Compound; Symmetry; Theory; Remark; Result
tetragonal NdNi2Si2; I4/mmm, no. 139; r2SCAN; -; "shear modulus 75.3 GPa; E-modulus 191 GPa; Poisson's ratio 0.27; density 6.76 g/cm³; bulk modulus B 136 GPa; universal elastic anisotropy (AU) 0.23"
LiSrBi; Pnma; r2SCAN+rVV10; -; "distance between the nearest lithium and bismuth atoms 2.89 Å; distance between the nearest lithium and strontium atoms 3.35 Å"
Mo3N2; R-3m; r2SCAN; -; "mean Bader charge on molybdenum atoms 0.95 e; mean Bader charge on nitrogen atoms -1.43 e"
tetragonal La2Ni4GaSi3; P-4m2, no. 115; r2SCAN; -; "shear modulus 51.7 GPa; E-modulus 136 GPa; Poisson's ratio 0.32; density 6.76 g/cm³; bulk modulus B 126 GPa; universal elastic anisotropy (AU) 0.89"
Ir2NiGa; Fm-3m; r2SCAN; -; "magnetization 0.43 T; spin polarization at EF -64 %"
tetragonal SrAg2O4; I4_1/a, no. 88; r2SCAN; -; "electron mass m* in the basal (ab) plane 2.2 m₀; effective mass of electrons along the crystallographic c axis 6.6 m₀"
orthorhombic NiAl2Si2; Immm, no. 71; r2SCAN; -; "partial DOS of Ni 3d states at EF per eV and Ni atom 0.16; partial DOS of Al 3p states at EF per eV and Al atom 0.17; partial DOS of Si 3p states at EF per eV and Si atom 0.23"
tetragonal Y2Cu4GaSi3; P-4m2, no. 115; r2SCAN; -; "free-carrier plasma energy without interband screening 5.00 eV; minimum unscreened plasma energy over polarizations 4.49 eV; position of the lowest plasmon resonance 15.57 eV; solar absorptance αs (opaque) 43 %; daylight transmittance of a 10 nm film 25 %; hyperbolic bandwidth 0.00 eV"
Zr4AuZn; P4/mmm; r2SCAN; -; "plasma energy ħω_p 3.40 eV; Fermi-surface rms average of vF 3.38 ×10⁵ m/s; ρ0λ product 15.5 ×10⁻¹⁶ Ω m²; ωp,min 2.88 eV; maximum plasma frequency 3.64 eV; ρλ product along the best axis 13.7 ×10⁻¹⁶ Ω m²"
tetragonal BaCu4Se4; I4/m, no. 87; r2SCAN; -; "distance between the nearest copper and selenium atoms 2.38 Å; distance between the nearest barium and selenium atoms 3.36 Å"
tetragonal La3Ga4Cl; I4/mcm, no. 140; r2SCAN; -; "average Bader volume per La atom 23.6 Å³; average Bader volume per Ga atom 24.4 Å³; average Bader volume per Cl atom 23.3 Å³"
tetragonal Y2TiPt4Ge3; P-4m2, no. 115; r2SCAN; -; "Y magnetic moment 0.05 μ_B; Ti magnetic moment 0.24 μ_B"
tetragonal Ti3ZnIn2; P4/mmm, no. 123; r2SCAN; metallic, and in good metals electrons carry most of the heat; "ratio of bulk to shear moduli (K/G) 1.59; vl 5.33 km s⁻¹; transverse wave speed cT 3.12 km s⁻¹; average sound velocity 3.46 km s⁻¹; Debye temperature (ΘD) 394 K; glass limit of κ_lat 0.94 W/(m·K)"
tetragonal NbCo4Al5; P4/mmm, no. 123; r2SCAN; -; "Nb 4d orbital occupancy per atom 4.4; EF-referenced center of mass of the occupied Nb 4d partial DOS -2.26 eV; Co 3d orbital occupancy per atom 8.1; EF-referenced center of mass of the occupied Co 3d partial DOS -1.97 eV; Al 3p orbital occupancy per atom 2.3; EF-referenced center of mass of the occupied Al 3p partial DOS -4.19 eV"
hexagonal Ti6ZnTe2; P-62m, no. 189; r2SCAN; -; "shear modulus 54.7 GPa; E-modulus 142 GPa; Poisson's ratio 0.30; density 6.26 g/cm³; bulk modulus B 119 GPa; universal elastic anisotropy (AU) 0.07"
cubic Mg3N2; Ia-3, no. 206; r2SCAN; -; "elastic constant C11 218 GPa; elastic constant C12 69.8 GPa; elastic constant C44 94.3 GPa"
rhombohedral Sc4NiCu2Al; R-3m, no. 166; r2SCAN; -; "average Bader volume per Sc atom 11.7 Å³; average Bader volume per Ni atom 23.9 Å³; average Bader volume per Cu atom 21.9 Å³; average Bader volume per Al atom 23.5 Å³"
Cs2AgScI6; Fm-3m; r2SCAN+rVV10 shifted to the HSE06 gap; -; "photon energy hν at the 10 per micron onset of direct absorption 3.26 eV; direct-transition absorption coefficient α(589 nm) 0.00 per μm; η_max of an ideal 0.5 μm thick solar cell (direct transitions only) 2.8 %"
Ba2Mg7F18; P-1; r2SCAN; -; compression modulus 78 GPa
olivine-type LiMgPO4; -; HSE06; -; "calculated minimum vertical gap between the valence and conduction bands 7.60 eV; calculated energy gap including spin-orbit interaction 7.60 eV"
Ca5(PO4)3Br; P63/m; r2SCAN shifted to the HSE06 gap; -; "photon energy hν at the 1 per micron onset of direct absorption 6.46 eV; calculated offset of the absorption onset above the band gap 0.21 eV; photon energy hν at the 10 per micron onset of direct absorption 7.49 eV; direct-transition absorption coefficient α(589 nm) 0.00 per μm; η_max of an ideal 0.5 μm thick solar cell (direct transitions only) 0.0 %"
tetragonal Ca4SnP; P4/mmm, no. 123; r2SCAN; -; calculated E_gap 0.00 eV
trigonal Sc2WRu3; P-3m1, no. 164; r2SCAN; -; "average Bader volume per Sc atom 9.4 Å³; average Bader volume per W atom 16.1 Å³; average Bader volume per Ru atom 19.6 Å³"
orthorhombic Cs5Au2Br; Cmcm, no. 63; r2SCAN; -; "average Bader volume per Cs atom 66.5 Å³; average Bader volume per Au atom 59.7 Å³; average Bader volume per Br atom 52.0 Å³"
tetragonal Fr2UTe4; I4/mmm, no. 139; r2SCAN+rVV10; -; "distance between the nearest uranium and tellurium atoms 2.88 Å; distance between the nearest francium and tellurium atoms 3.92 Å"
orthorhombic Ba6Pd2Ge; Fmmm, no. 69; r2SCAN+rVV10; -; compression modulus 18 GPa
rhombohedral NbVMnNi9; R3m, no. 160; r2SCAN; -; "partial DOS of Nb 4d states at EF per eV and Nb atom 0.27; partial DOS of V 3d states at EF per eV and V atom 1.16; partial DOS of Mn 3d states at EF per eV and Mn atom 0.13; partial DOS of Ni 3d states at EF per eV and Ni atom 0.27"
NiRh4Zn2Ge; P4/mmm; r2SCAN; -; volume per atom 13.1 Å³ per atom
rhombohedral Ag7SbSe6; R3, no. 146; r2SCAN; metallic, and in good metals electrons carry most of the heat; "ratio of bulk to shear moduli (K/G) 7.48; vl 3.00 km s⁻¹; transverse wave speed cT 1.01 km s⁻¹; average sound velocity 1.15 km s⁻¹; Debye temperature (ΘD) 121 K; glass limit of κ_lat 0.35 W/(m·K)"
Ti5Fe4Pt; P4/mmm; r2SCAN; -; "wavelength of the dip in reflectivity 500 nm; reflectivity at the bottom of the spectral dip 46 %"
tetragonal Ba2PdAl7; P-4m2, no. 115; r2SCAN; -; "interband imaginary permittivity ε″ at 0.5 eV 48; interband imaginary permittivity ε″ at 0.75 eV 38; interband imaginary permittivity ε″ at 1 eV 25; interband imaginary permittivity ε″ at 1.25 eV 19; interband imaginary permittivity ε″ at 1.5 eV 22; interband imaginary permittivity ε″ at 2 eV 26"
tetragonal TiVW6; P4/mmm, no. 123; r2SCAN; -; DOS at EF 0.51 per eV per atom